crystal, symmetry, functional, remark, heat of formation [eV/atom], measured
Lu₃ScTe₃O₄, Amm2, r²SCAN, -, -2.72, -
LiLu₂RuO₆, P2₁/c, LAK, doubtful: it includes the strain energy of another functional's geometry, -2.77, -
ZrPt₂Se₃Te₃, P3m1, r²SCAN, doubtful: it includes the strain energy of another functional's geometry, -0.62, -
Na₂ZnSiSe₄, I4̄2m, GGA-PBEsol, -, -0.78, -
SrGeP₂O₈, C2/m, revTPSS, doubtful: it includes the strain energy of another functional's geometry, -2.33, -
ZrAgIn, F-43m, LDA, -, -0.18, -
BaTaRuAs₂, I4̄m2, optB86b-vdW, doubtful: it includes the strain energy of another functional's geometry, -0.65, -
cubic antiperovskite La₃AlN, -, HSE, -, -0.84, -
Nb₂Co, I4/mmm, HSE, -, -0.06, -
TaTi₃CN₃, P6̄m2, SevenNet-0 (machine-learned potential), -, -1.26, -
Cd₂InN, R3̄m, OFR2, -, 0.29, -
SnGeMo₂O₈, Imm2, HSE, not the ground state, -1.73, -
Sr2AlAu, Amm2, HSE, doubtful: it includes the strain energy of another functional's geometry, -0.45, -
SrPt₂Ga₃, P6/mmm, mBEEF, -, -0.76, -
HfZr3C, Pm-3m, HSE, doubtful: it includes the strain energy of another functional's geometry, -0.28, -
Nd₂Ir₃Pt, R3̄m, r²SCAN, -, -0.81, -
LaLuS2, P4/mmm, rev-vdW-DF2, -, -2.07, -
BeSnPAs, I2₁2₁2₁, GGA-PBEsol, -, -0.19, -
Cd₅OSe₄, I4̄m2, r²SCAN+D3(BJ), -, -0.78, -
hexagonal WSi2, P6222, HSE, -, -0.30, WSi2 (I4/mmm): formation enthalpy -94.1 kJ/mol (298 K)
In₃P₂, P3̄m1, SOGGA11, -, -0.04, -
HfZrTaNb5S12, P1, LDA, doubtful: it includes the strain energy of another functional's geometry, -1.24, -
SrPtAl₃, I4mm, PET-OMAD-S (machine-learned potential), -, -0.66, -
RhAsS, P2₁3, LDA, doubtful: it includes the strain energy of another functional's geometry, -0.76, -